Simulation summary

[r2SCAN+rVV10//rev-vdW-DF2] NH3 adsorbate on Rh(111) (remark: the same calculation in rev-vdW-DF2 missed its lab check on binding energies; the slab's lower magnetic state isn't used): harmonic free energy of adsorption at 10 Pa and 200 °C = -0.12 eV, harmonic free energy of adsorption at 10 Pa and 300 °C = 0.10 eV, harmonic free energy of adsorption at 10 Pa and 400 °C = 0.31 eV
[ωB97X-D3(BJ)] gaseous CF3CH=CHCF3, name: (E)-1,1,1,4,4,4-hexafluoro-2-butene: E_ZPE = 1.720 eV
[HSE06] CH_Te defect in free-standing single-layer 2H-MoTe2 (remark: such values missed their lab check): (+1/0) defect level above the top of the valence band = -0.16 eV, (+1/0) defect level below the bottom of the conduction band = 1.73 eV, position of the +1/0 defect transition level relative to E_vac = -5.37 eV, (0/−1) defect level above the top of the valence band = 0.42 eV, (0/−1) defect level below the bottom of the conduction band = 1.15 eV, position of the 0/-1 defect transition level relative to E_vac = -4.80 eV
[HSE06] beta-Ga2O3 (#12), substitutional Sr on the Ga site (SrGa), on the 4i site with 6 O neighbours at a mean 2.00 Å (remark: a lower state may be missing; not checked against measurements): ZPL (e⁻ capture at q = 0) = 3.32 eV, relaxation energy for electron capture in charge state 0 = 1.34 eV, average phonon energy for electron capture in charge state 0 = 58 meV, lower bound on the electron–phonon coupling strength (Huang–Rhys S) for electron capture at defect charge 0 = 22.9, classical activation energy for non-radiative electron capture by a centre of charge 0 = 0.74 eV, emission peak energy for radiative electron capture in charge state 0 = 1.99 eV
[r²SCAN] low-density amorphous InGaZnO4 (5.53 g/cm³), Ga atom (bonded to 4 O; 2.74 Å from the defect) at interstitial H (charge +1; as a hydroxyl; nearest metals Zn at 2.3 Å, Zn at 2.4 Å, In at 2.5 Å, Ga at 2.7 Å and Ga at 3.4 Å) (remark: not checked against measurements; a learned potential made the glass; without the cell's charged background, about 0.2 eV higher per unit of positive charge; with the core hole its sign may differ): Ga 1s XPS binding energy shift (initial-state approximation) referenced to the mean of all Ga sites in the defect-free film = -0.07 eV, initial-state Ga 1s core-level binding energy shift relative to the same atom in the defect-free structure = 0.08 eV
[a collision-limit estimate on ωB97M(2)//PBE0-D3(BJ) with Lindemann falloff] gas-phase reaction RuF4 → RuF3 + F (remark: not checked against measurements): log10 of the upper limit to the rate constant in s⁻¹ at 300 °C in 100 Pa of N2 = -14.9
[LDA] polar Pca2₁ phase of Hf0.5Zr0.5O2 with 6.25 cat.% Y and compensating vacancies on 1.56% of O sites, (111) film at +1% biaxial strain, one quasi-random Hf15Zr15Y2O63 cell, uniform polarization reversal with the polar and spacer layers swapping roles (remark: not checked against measurements): ferroelectric switching barrier = 36.1 meV per formula unit, ΔE between final and initial polarization states, E_final − E_initial, with dopants kept on their original sites = 15.6 meV per formula unit, half of the polarisation reversal 2P_s along the c-axis = 48.7 μC/cm²
[harmonic transition-state theory on optB88-vdW//rev-vdW-DF2] the reaction cyclo[C(CH2CH3)(SiCl)CHCHCHCH]* → (EtCp)* + SiCl* on Si-terminated IrSi(011) (axes b < a < c) (remark: the same calculation in rev-vdW-DF2 missed its lab check on barriers): log10(k_1/s⁻¹), forward step, T = 200 °C = 6.9, log10(k_1/s⁻¹), forward step, T = 300 °C = 8.0, log10(k_1/s⁻¹), forward step, T = 400 °C = 8.7, log10 of the reverse rate constant in s⁻¹ at 300 °C, per site at unit coverages = 7.8
[r²SCAN] diamond (C), substitutional Al atom (AlC), net spin 1 μB at charge 0 and 0 μB at charge -1 (remark: such values missed their lab check): emission FWHM at 0 K for electron capture in charge state 0 = 0.26 eV
[r²SCAN] AlN (#186), Al recoil, wurtzite structure, bonded to 4 N, 192-atom cell at 0 K, kicked about 3° off the line of one of its bonds, towards that neighbour, 3° from pointing at a bonded neighbour, 108° from the c axis, on a line that passes 0.1 Å from the N atom 1.9 Å ahead, one trajectory after a recoil of 20.6 eV (remark: not checked against measurements): excess energy of the relaxed damaged cell over the undamaged cell = 8.74 eV
[ωB97M(2) with measured sublimation enthalpies and rev-vdW-DF2's formation energy of the solid] the reaction MoF5(g) + 13/4 SiH3N(CH3)2(g) → MoSi2(s) + 5/4 SiF4(g) + 13/4 CH3NCH2(g) + 13/2 H2(g) (remark: the same calculation in ωB97M-V missed its lab check): ΔH_298K for the reaction = -4.29 eV
[DD-RSH-CAM] rutile GeO2 (#136), substitutional Pb on the Ge site (PbGe) (remark: a charge may not be stable; a further charge may be stable): maximum stable charge state = 2 e, lowest stable net charge = 0.00 e